Calculated properties

Compound	System	Functional	Remark	Defect formation energy for electrons exchanged with the electrode Fermi level, with respect to O₂ molecules [eV]	ΔE_scav for this O taking an inner N site of the electrode, with the N displaced towards or into the interface, negative if favorable [eV]	ΔE(O at this site + existing V_N in electrode → O on the N site), negative if downhill [eV]	Interface segregation energy of O from this site, nearer interface (negative if favourable) [eV]
an O vacancy in a stack of monoclinic HfO2(010) between TiN(001) electrodes with 7.5 more O per nm²	10.0 Å from the electrode's outer plane at interface 1, in the monoclinic HfO2, at a site bonded to 3 Hf, 9.4×10¹³ per cm²	LAK	one site in one model; not checked against measurements	6.25	5.68	1.07	4.00